We ran HSE06@PBE on ordered MgS₀.₅Se₀.₅ (R-3m) (+1.2% biaxial strain in the (11-20) plane) and found that its calculated smallest direct gap is 3.596 eV.
When ordered Hf₀.₂₅Zr₀.₇₅O₂ (Pmmm) is calculated with GW (G₀W₀@PBE), the calculated smallest direct gap is 4.819 eV.